First-principles data

clean (100) surface of copper, reaction Ru(EtCp)2 → Ru(EtCp)* + EtCp* (Ru(EtCp)2 = bis(ethylcyclopentadienyl)ruthenium), supercell area 1.01 nm², p_gas = 10 Pa by transition-state theory on optB88-vdW//r2SCAN+rVV10 (remark: r2SCAN+rVV10 missed its lab check on sticking probabilities; crowded by its periodic images; with estimated vibrations) → log₁₀ of the net reaction rate per surface site (s⁻¹) at 150 °C, side reactions ignored -10.4, log₁₀ of the net reaction rate per surface site (s⁻¹) at 250 °C, side reactions ignored -8.6, log₁₀ of the net reaction rate per surface site (s⁻¹) at 350 °C, side reactions ignored -7.3, log₁₀ of the net reaction rate per surface site (s⁻¹) at 450 °C, side reactions ignored -6.3
TiN(100) (clean surface), reaction Ru(cymene)(chd) → Ru(chd)* + cymene* (Ru(cymene)(chd) = (1,3-cyclohexadiene)(p-cymene)ruthenium) at a full inhibitor layer of acetic acid (bound by AcOH → C2H3O2* + ½ H2; 5.6 per nm²), less one molecule per cell,, supercell area 1.78 nm², p_gas = 10 Pa by transition-state theory on r2SCAN+rVV10 (remark: not checked against measurements; from a constrained structure, not a true saddle; the final products' energy is unknown; with estimated vibrations) → log₁₀ of the net reaction rate per surface site (s⁻¹) at 150 °C, side reactions ignored -50.2, log₁₀ of the net reaction rate per surface site (s⁻¹) at 250 °C, side reactions ignored -41.1, log₁₀ of the net reaction rate per surface site (s⁻¹) at 350 °C, side reactions ignored -34.9